Calculated properties

| compound | space group | system | functional | remark | formation energy with Fermi level in mid gap [eV] |
|---|---|---|---|---|---|
| CdAl4As4Se | R3m | Se on As's site, site 3a at 0 0 0.05, in the growth that favours it most | r2SCAN with HSE06 band edges | - | 0.19 |
| Rb2ZnH4 | Pnma | interstitial H, in equilibrium with the phases into which the crystal would decompose | r2SCAN with HSE06 band edges | further charges may be stable | 1.54 |
| Sc₂SeS₂ | Immm | selenium interstitial (Seᵢ), in the growth environment that most promotes this defect | r2SCAN with HSE06 band edges | further charges may be stable | 0.85 |
| SrCa2P2 | P-3m1 | Nd on Ca's site, in the growth that favours it most | r2SCAN+rVV10 with HSE06 band edges | further charges may be stable | 0.03 |
| Cd3O2S | Cc | In on Cd's site, site 4a at 0 0.08 0, in the growth that favours it most | r2SCAN with HSE06 band edges | further charges may be stable; Its formation energy is below zero at every Fermi level, so either the crystal takes up this defect in bulk, or a competing phase that would limit it isn't listed | -0.90 |
| RhSbAs | P21/c | Rh vacancy, in the growth that favours it most | r2SCAN with HSE06 band edges | further charges may be stable | 2.79 |
| Cd₃BeS₄ | I4̄2m | sulfur interstitial (Sᵢ), in the growth environment that most promotes this defect | r2SCAN with HSE06 band edges | - | 1.60 |
| aluminum selenide (Al₂Se₃) | Cc | bromine-for-selenium substitution (BrSe), 4a site, fractional coordinates 0.14, 0.42, 0.36, growth limit where the defect forms most readily | r2SCAN+rVV10 with HSE06 band edges | - | 0.39 |
| tetradymite-type Sb₂Te₂Se | - | antisite selenium on the antimony sublattice (SeSb), in the growth environment that most promotes this defect | r2SCAN+rVV10 with HSE06 band edges | - | 1.02 |
| CuGa₃As₂Te₂ | P4̄m2 | interstitial hydrogen (Hᵢ), in the growth environment that most promotes this defect | r2SCAN+rVV10 with HSE06 band edges | - | 1.92 |
| SrCu₂GeSe₄ | Ama2 | nitrogen-for-selenium substitution (NSe), Wyckoff position 4b at (0.25, 0.05, 0.25), most favourable chemical potential limit for the defect | r2SCAN with HSE06 band edges | further charges may be stable | 2.62 |
| Na₂PtSe₂ | Cmc2₁ | sodium vacancy (VNa), 4a site, fractional coordinates 0, 0.33, 0.23, growth limit where the defect forms most readily | r2SCAN with HSE06 band edges | further charges may be stable | 0.31 |
| molybdenite (molybdenum disulfide) | P6₃/mmc | arsenic-for-sulfur substitution (AsS), in the growth environment that most promotes this defect | r2SCAN+rVV10 with HSE06 band edges | - | 0.32 |
| double perovskite Sr₂YSbO₆ | - | lanthanum-for-strontium substitution (LaSr), in the growth environment that most promotes this defect | r2SCAN with HSE06 band edges | - | -0.24 |
| indium phosphide (InP) | - | tantalum-for-indium substitution (TaIn), in the growth environment that most promotes this defect | r2SCAN+rVV10 with HSE06 band edges | - | 2.64 |
| MgGa₂Se₂S₂ | R3̄m | antisite sulfur on the selenium sublattice (SSe), in the growth environment that most promotes this defect | r2SCAN+rVV10 with HSE06 band edges | further charges may be stable | 0.06 |
| In2TeSe2 | I41md | N on Te's site, in the growth that favours it most | r2SCAN+rVV10 with HSE06 band edges | - | 4.09 |
| SrCu₂O₄ | I4₁/a | oxygen interstitial (Oᵢ), in equilibrium with the competing phases the host would decompose into | r2SCAN with HSE06 band edges | further charges may be stable | 2.44 |
| In3AlSb4 | P-43m | Sb on In's site, in the growth that favours it most | r2SCAN+rVV10 with HSE06 band edges | further charges may be stable | 1.29 |
| Ge(SeO₃)₂ | P2₁/c | interstitial hydrogen (Hᵢ), in the growth environment that most promotes this defect | r2SCAN with HSE06 band edges | - | 1.29 |
| Sc₃Ga₅O₁₂ | Ia3̄d | silicon-for-gallium substitution (SiGa), 24d (0.38, 0, 0.25), at the defect's most favourable chemical potentials | r2SCAN with HSE06 band edges | further charges may be stable | -1.33 |
| Ba₂GeAs₂ | P2₁/c | carbon-for-arsenic substitution (CAs), at (0.24, 0.6, 0.66), Wyckoff 4e, for the growth condition that minimizes the defect's E_f | r2SCAN+rVV10 with HSE06 band edges | further charges may be stable | 3.09 |
| CaCuP | P6₃/mmc | silicon-for-phosphorus substitution (SiP), in the growth environment that most promotes this defect | r2SCAN with HSE06 band edges | further charges may be stable | -0.09 |
| Ag₆SiO₄(SeO₄) | I4₁/amd | silver interstitial (Agᵢ), in equilibrium with the competing phases the host would decompose into | r2SCAN with HSE06 band edges | - | 1.29 |